{"formula": "tetragonal (P42/nmc) Hf0.5Zr0.5O2 with N on 9.38% of the anion sites and compensating vacancies on 4.69% of the O sites", "case": "stress-free, one quasi-random Hf16Zr16O55N6 cell", "xc": "hybrid DFT (HSE06)", "remark": "not checked against measurements", "shortest edge of the pseudocubic cell [Å]": 5.074, "middle edge of the pseudocubic cell [Å]": 5.082, "longest edge of the pseudocubic cell [Å]": 5.138}
{"formula": "180° domain wall on (110) in ferroelectric orthorhombic Pca2_1 Hf0.5Zr0.5O2 with La substituted for Hf at the wall", "case": "with the tetragonal pattern reversed and the polar layers in register, cations ordered in planes that alternate along c, charge -1, defect at (0.5, 0.5, 0) of the non-polar parent's cell, one defect per 74 Å² of wall, wall moving with oxygen crossing the cation plane", "xc": "r2SCAN on r2SCAN+rVV10 geometries", "remark": "not checked against measurements; depends on the cell's width", "barrier for the same area of wall without the defect [eV]": 0.262}
{"formula": "gaseous OPh⁺", "case": "singlet, cation of: phenoxyl radical", "xc": "ωB97X-D3(BJ)", "C-O bond length [Å]": 1.205, "shortest C-C bond length [Å]": 1.352, "longest C-C bond length [Å]": 1.494, "shortest C-H bond length [Å]": 1.083, "longest C-H bond length [Å]": 1.088}
{"formula": "a-In-Zn-O (cation ratio In:Zn = 1:1)", "case": "H atom (of a hydroxyl; nearest O at 0.976 and 2.04 Å; its O has In at 2.15 Å (which has 6 O), In at 2.23 Å (5 O), In at 2.43 Å (5 O)) at interstitial H (charge -1; as a hydroxyl; nearest metals In at 2.6 Å, In at 2.6 Å, Zn at 2.7 Å, In at 2.7 Å and Zn at 2.7 Å)", "xc": "HSE06 on r2SCAN geometries", "remark": "such values missed their lab check, which had only other elements; a learned potential made the glass; the structure isn't a minimum in HSE06; it may ionize in a larger cell; metals trap two of the electrons, and in HSE06 such forms are almost never as stable as charge +1; includes a lasting rearrangement of the glass", "quadrupole coupling C_Q of ²H [MHz]": 0.268, "field-gradient asymmetry η": 0.04}
{"formula": "amorphous-phase In2O3", "case": "In atom (bonded to 6 O at 2.06 to 2.37 Å), defect-free, quenched sample 2", "xc": "HSE06 on r2SCAN geometries", "remark": "such values missed their lab check, which had only other elements; a learned potential made the glass", "quadrupole coupling C_Q of ¹¹⁵In [MHz]": 212}
{"formula": "gas-phase electron-impact dissociative ionization e + PtO2 → PtO⁺ + O + 2e", "xc": "CCSD(T)//ωB97X-D3(BJ)", "remark": "not checked against measurements; a large triples correction", "thermochemical threshold energy at 0 K [eV]": 15.13}
{"formula": "rearranged form of bare monoclinic HfO2(001), after replacing 0.9 O per nm² by 2 Br each", "case": "reaction O(surface) + 2 HBr(g) → 2 Br(surface) + H2O(g), 1.05 nm² cell", "xc": "r2SCAN+rVV10", "remark": "not checked against measurements", "mean reaction energy (from zero up to this coverage) [eV]": -3.11}
{"formula": "clean TiN (100) facet", "case": "reaction Mo(cht)(CO)3 → MoC10H8O3* (in which its C bonds to the surface's N; Mo(cht)(CO)3 = tricarbonyl(cycloheptatriene)molybdenum), 1.16 nm² cell, gas at 10 Pa", "xc": "transition-state theory on r2SCAN+rVV10", "remark": "this method missed its lab check on sticking probabilities; the adsorbed molecule has a nearly broken bond; with estimated vibrations", "log10 of the prefactor of the reaction from the adsorbed state in s⁻¹ (250 °C)": 12.5, "log10 of the rate constant of the reaction from the adsorbed state in s⁻¹ (250 °C)": 0.2}
{"formula": "the gas-phase dissociative ionization e⁻ + MgCpH → MgH⁺ + Cp + 2 e⁻", "xc": "ωB97M-V//ωB97X-D3(BJ)", "remark": "not checked against measurements", "thermochemical threshold energy at 0 K [eV]": 10.56}
{"formula": "Ge dangling bond with two Ge and one O back bonds near the Ge(001)/GeO2 interface", "case": "0.9 Å into the Ge from interface 1, total charge +1, reaction: Ge-H + H on an anion → bare Ge + H2", "xc": "DFT (r2SCAN)", "remark": "one path at one site in one model; the reactants have a lower arrangement; not checked against measurements", "forward barrier [eV]": 0.82, "reaction energy (final less initial state) [eV]": 0.70}
{"formula": "amorphous Si3N4 with 4.3×10¹⁴ cm⁻² NH2 and 4.3×10¹⁴ cm⁻² NH", "case": "MoCl5 adsorbed on a full inhibitor layer of benzenethiol (bound by PhSH + NH2* → C6H5S* + NH3; 3.4 per nm²), less one molecule per cell,, 1.16 nm² cell", "xc": "rev-vdW-DF2//r2SCAN+rVV10", "remark": "not checked against measurements; one patch of a glass that a learned potential made; the slab has a lower form", "molecular adsorption energy (negative if bound) [eV]": -1.12}
{"formula": "a-In–Ga–Zn–O with cation ratio In:Ga:Zn = 10:1:1", "case": "20 non-hydroxyl O atoms (those within 4 Å of the defect) at an O vacancy holding two H (charge +2; as one H on metal and a hydroxyl; the missing O was bonded to 4 In; nearest metals In at 2.1 Å, In at 2.2 Å, In at 2.3 Å, In at 2.3 Å and In at 3.4 Å)", "xc": "DFT (r2SCAN)", "remark": "not checked against measurements; a learned potential made the glass; without the cell's charged background, about 0.2 eV higher per unit of positive charge", "mean initial-state O 1s binding-energy shift (relative to the same atoms without the defect) [eV]": 0.18}
{"formula": "HfZrO4", "sg": "Cmmm", "case": "Si on Hf's site", "xc": "DFT (r2SCAN)", "remark": "this charge state isn't settled", "distance from the Si atom to its nearest neighbour, O (charge +3) [Å]": 1.67, "displacement of the Si atom from the lattice site (charge +3) [Å]": 0.36, "distance from the Si atom to its nearest neighbour, O (charge +1) [Å]": 1.80, "displacement of the Si atom from the lattice site (charge +1) [Å]": 0.10, "distance from the Si atom to its nearest neighbour, O (charge -2) [Å]": 1.79, "displacement of the Si atom from the lattice site (charge -2) [Å]": 0.01}
{"formula": "a-In–Ga–Zn–O with cation ratio In:Ga:Zn = 2:1:1", "case": "O atom (bonded to 3 In and 1 Zn at 2.04 to 2.11 Å), defect-free, quenched sample 7", "xc": "HSE06 on r2SCAN geometries", "remark": "such values missed their lab check; a learned potential made the glass", "quadrupole coupling C_Q of ¹⁷O [MHz]": -3.26}
{"formula": "gas-phase ion-pair formation e⁻ + Mo(O)MeCl → MoMeCl⁺ + O⁻ + e⁻", "xc": "PBE0-D3(BJ)//ωB97X-D3(BJ)", "remark": "not checked against measurements", "thermochemical threshold energy at 0 K [eV]": 13.08}
{"formula": "gas-phase reaction HfCl4 + cyclo[NHSiH2NHSiH2] → Hf(cyclo[NSiH2NHSiH2])Cl3 + HCl", "case": "second reactant: a molecular model of a silazane ring of two Si; surface modeled: silicon nitride", "xc": "CCSD(T)//ωB97X-D3(BJ)", "remark": "not checked against measurements; a structure keeps a stray imaginary mode", "reaction enthalpy at 298 K [kJ/mol]": 39.1}
{"formula": "surface reaction Ni(CH2CHCH2)2_ads + H_ads → Ni(CH2CHCH2)_ads + CH3CHCH2_ads on Si-terminated NiSi2(111)", "xc": "r2SCAN+rVV10//rev-vdW-DF2", "remark": "this method puts whole depositions too far uphill", "reaction energy (each species adsorbed separately) [eV]": -0.71}
{"formula": "isolated neutral Ga–Hf atom pair", "case": "lowest electronic state found, relative to the separate atoms", "xc": "scalar-relativistic ωB97M-V", "remark": "not checked against measurements; lacks spin-orbit coupling, which matters here", "interaction energy (1 Å apart) [eV]": 167.7, "interaction energy (1.1 Å apart) [eV]": 106.6, "interaction energy (1.2 Å apart) [eV]": 68.55, "interaction energy (1.3 Å apart) [eV]": 44.41, "interaction energy (1.4 Å apart) [eV]": 28.94, "interaction energy (1.5 Å apart) [eV]": 18.93}
{"formula": "Ru(0001) with 6.0 Cl per nm² on its terrace", "case": "etch step *RuO2 + *Cl → RuO2Cl(g) (the Ru is an adatom, and takes Cl from the terrace), 1.01 nm² cell", "xc": "r2SCAN+rVV10", "remark": "not checked against measurements; no saddle was found; the open-shell product is less sure", "activation barrier (from the start of the path) [eV]": 4.19, "overall barrier (largest rise from any state to a later one, desorption included) [eV]": 4.19}
{"formula": "Ti at the Rh(111)/β-Si3N4(0001) coincidence interface", "case": "one solute atom per 1.56 nm², matched at 25:3 surface cells, rotated by 30°, Si3N4 strained by 2% and 2%", "xc": "RPBE", "remark": "the same calculation in r2SCAN missed its lab check; an idealized interface, with no sites tried inside the Si3N4", "Rice-Wang change in the work of separation per solute atom (negative if embrittling) (solute on the Rh fracture surface) [eV]": 0.12}
{"formula": "Mo(321) with adsorbed CH2CH(CH)O", "xc": "RPBE//rev-vdW-DF2", "remark": "the same calculation in rev-vdW-DF2 missed its lab check", "formation energy (against CH4(g), H2O(g) and H2(g)) [eV]": 3.21}
{"formula": "(110)-oriented RuAl with a clean surface", "case": "etch step CHF3(g) → CHF2 (on 2 Ru) + F (on 1 Al and 1 Ru) (CHF3 breaking its C-F bond), 1.00 nm² cell", "xc": "r2SCAN+rVV10", "remark": "not checked against measurements; r2SCAN+rVV10's magnetism here may be an artefact", "adsorption energy before reaction (negative if bound) [eV]": -0.24, "reaction energy (from the separated reactants to the product) [eV]": -1.28}
{"formula": "α-quartz SiO2", "sg": "P3221, No. 154", "case": "Zr_Si–S_O, charge 0, atom: Zr with 3 O at 1.93 to 1.94 Å and 1 S at 2.40 Å, part of the defect", "xc": "PBEsol ΔSCF on r2SCAN geometries", "remark": "such values missed their lab check, which had only other elements", "core-level Zr 3d binding-energy shift (relative to Zr on Si's site at charge 0) [eV]": -0.31}
{"formula": "gas-phase dissociation NbF5(PH3)⁺ (in loosely held pieces) → NbF4(PH3) + F⁺", "xc": "ωB97M-V//ωB97X-D3(BJ)", "remark": "not checked against measurements; DFT may falsely share the charge between the ion's pieces", "dissociation energy at 0 K [eV]": 12.94}
{"formula": "W_5 cluster on hydroxylated α-Al2O3(0001) with 15.3 bridging OH groups per nm²", "case": "lowest form found, unreacted with the surface", "xc": "rev-vdW-DF2", "remark": "the same calculation in r2SCAN+rVV10 missed its lab check; may include a change of the surface itself; rests on an intact structure that is metastable against reacting with the surface", "energy to detach one atom as an isolated adatom [eV]": 5.92}
{"formula": "fragmentation of gaseous GeF(NH2)3 into GeF(NH2)2 and NH2⁻ upon electron capture", "xc": "PBE0-D3(BJ)//ωB97X-D3(BJ)", "remark": "not checked against measurements", "thermochemical threshold energy at 0 K [eV]": 3.12}
{"formula": "Be and Hf co-doped wurtzite AlN (16.7% and 16.7% of cation sites, respectively)", "case": "stress-free, one quasi-random Al32Be8Hf8N48 cell, single domain", "xc": "DFT-LDA", "remark": "the same calculation in r2SCAN+rVV10 missed its lab check", "piezoelectric constant d33 [pm/V]": 16.8, "piezoelectric constant d31 [pm/V]": -6.3, "piezoelectric constant d15 [pm/V]": -2.0, "piezoelectric constant d33,f of a clamped film (along c) [pm/V]": 10.18}
{"formula": "an isolated pair of neutral Y atoms", "case": "lowest electronic state found, head-on collision, by centre-of-mass energy", "xc": "scalar-relativistic MP2", "remark": "not checked against measurements", "distance of closest approach (at 1 eV) [Å]": 2.083, "distance of closest approach (at 3 eV) [Å]": 1.949, "distance of closest approach (at 10 eV) [Å]": 1.730, "distance of closest approach (at 30 eV) [Å]": 1.473, "distance of closest approach (at 100 eV) [Å]": 1.177, "distance of closest approach (at 300 eV) [Å]": 0.910}
{"formula": "antipolar orthorhombic (Pbca) Hf0.5Zr0.5O2 with Ce on 6.25% of the cation sites", "case": "clamped to the polar phase's (001) plane at +1% biaxial strain, in its own lowest orientation, one quasi-random Hf15Zr15Ce2O64 cell", "xc": "DFT (r2SCAN)", "remark": "not checked against measurements", "shortest edge of the pseudocubic cell [Å]": 5.017, "middle edge of the pseudocubic cell [Å]": 5.129, "longest edge of the pseudocubic cell [Å]": 5.339}
{"formula": "4H-SiC", "case": "N_C–Mg_Si, 4H polytype, charge -1, Cs symmetry, local vibrational mode: the highest of 2, in a phonon gap", "xc": "RPBE at r2SCAN's lattice", "remark": "its lab check passed, but had no case like this", "harmonic wavenumber [cm-1]": 714}
{"formula": "the second intermediate in the aqueous cleavage of the Si-O bond of Si(OH)3-OSiH3 (a cluster model of SiO2) by HF", "case": "6 further explicit waters, etchant at 1 mol/L, associative path; at this point: adduct", "xc": "ωB97M-V/SMD//B3LYP-D4", "Si-O Wiberg bond order (bond to the leaving group)": 0.38, "intrinsic atomic orbital charge on the central Si [e]": 1.92, "intrinsic atomic orbital charge on the leaving O [e]": -0.86, "Si-F Wiberg bond order (new bond)": 0.52}
{"formula": "gas-phase ion-pair formation e⁻ + ZnEt(SH) → ZnEt⁺ + SH⁻ + e⁻", "xc": "CCSD(T)//ωB97X-D3(BJ)", "remark": "not checked against measurements", "thermochemical threshold energy at 0 K [eV]": 8.43}